Computed values

[r2SCAN+rVV10] isolated Mo adatom on Cu(100) with 25% Si in the top layer (remark: the adatom is metastable, as it's lower once it enters or rearranges the surface; functionals disagree on its spin; the added element's arrangement is assumed): place-exchange energy with a surface atom = -0.957 eV